* LiAg3Ru2O6 in C2/m, #12: r2SCAN meta-GGA mean on-site force constant Φii of Li 49 N/m, mean on-site force constant Φii of Ag 128 N/m, mean on-site force constant Φii of Ru 437 N/m, mean on-site force constant Φii of O 207 N/m
* CaCuF5 in C2/c, #15: r2SCAN meta-GGA mean on-site force constant Φii of Ca 139 N/m, mean on-site force constant Φii of Cu 411 N/m, mean on-site force constant Φii of F 121 N/m
* barium tetratitanate in Pmmn, #59: r2SCAN meta-GGA mean on-site force constant Φii of Ba 55 N/m, mean on-site force constant Φii of Ti 373 N/m, mean on-site force constant Φii of O 210 N/m
* RbAuTe in Pmma, #51: r2SCAN+rVV10 mean on-site force constant Φii of Rb 24 N/m, mean on-site force constant Φii of Au 101 N/m, mean on-site force constant Φii of Te 98 N/m
* MgMnGa4Se8 in C2, #5: r2SCAN+rVV10 mean on-site force constant Φii of Mg 100 N/m, mean on-site force constant Φii of Mn 103 N/m, mean on-site force constant Φii of Ga 159 N/m, mean on-site force constant Φii of Se 130 N/m
* bismuth metaphosphate in P21/c, #14: r2SCAN meta-GGA mean on-site force constant Φii of Bi 175 N/m, mean on-site force constant Φii of P 1020 N/m, mean on-site force constant Φii of O 379 N/m
* Cs4BiSbCl12 in I41/amd, #141: r2SCAN+rVV10 mean on-site force constant Φii of Cs 26 N/m, mean on-site force constant Φii of Bi 154 N/m, mean on-site force constant Φii of Sb 323 N/m, mean on-site force constant Φii of Cl 63 N/m
* Ca3TeO6 in R-3: r2SCAN meta-GGA mean on-site force constant Φii of Ca 136 N/m, mean on-site force constant Φii of Te 772 N/m, mean on-site force constant Φii of O 206 N/m
* Ca2CdTeO6 in P21/c, #14: r2SCAN meta-GGA mean on-site force constant Φii of Ca 125 N/m, mean on-site force constant Φii of Cd 149 N/m, mean on-site force constant Φii of Te 737 N/m, mean on-site force constant Φii of O 199 N/m
* PdAu2O4 in P4/ncc, #130: r2SCAN meta-GGA mean on-site force constant Φii of Pd 381 N/m, mean on-site force constant Φii of Au 405 N/m, mean on-site force constant Φii of O 241 N/m
* Li2ZrF6 in P-31m: r2SCAN meta-GGA mean on-site force constant Φii of Li 54 N/m, mean on-site force constant Φii of Zr 460 N/m, mean on-site force constant Φii of F 119 N/m
* InGaIrO6 in P-31c, #163: r2SCAN meta-GGA mean on-site force constant Φii of In 192 N/m, mean on-site force constant Φii of Ga 257 N/m, mean on-site force constant Φii of Ir 767 N/m, mean on-site force constant Φii of O 233 N/m
* ThOs2Si2 in I4/mmm, #139: r2SCAN meta-GGA mean on-site force constant Φii of Th 108 N/m, mean on-site force constant Φii of Os 279 N/m, mean on-site force constant Φii of Si 220 N/m
* CuGaSeS in Cc, #9: r2SCAN meta-GGA mean on-site force constant Φii of Cu 65 N/m, mean on-site force constant Φii of Ga 162 N/m, mean on-site force constant Φii of Se 151 N/m, mean on-site force constant Φii of S 161 N/m
* CoWO3F2 in Cmcm: r2SCAN+U mean on-site force constant Φii of Co 161 N/m, mean on-site force constant Φii of W 881 N/m, mean on-site force constant Φii of O 312 N/m, mean on-site force constant Φii of F 108 N/m
* CsPO2N2H4 in P43212, #96: r2SCAN meta-GGA mean on-site force constant Φii of Cs 37 N/m, mean on-site force constant Φii of P 983 N/m, mean on-site force constant Φii of O 338 N/m, mean on-site force constant Φii of N 689 N/m, mean on-site force constant Φii of H 261 N/m